compound, system, functional, Ge-C distance (forming bond) [Å], Mayer bond order of the incipient Ge···C bond
TS for the homogeneous vapor-phase exchange of ligands that converts Ta(CH3)3Cl2 and GeH4 into TaH(CH3)2Cl2 and GeH3CH3, reaction path with 2S+1 = 1, ωB97X-D3(BJ), 2.28, 0.50
TS for the homogeneous vapor-phase exchange of ligands that converts Al(CH3)2Cl and GeH4 into AlH(CH3)Cl and GeH3CH3, reaction path with 2S+1 = 1, ωB97X-D3(BJ), 2.37, 0.45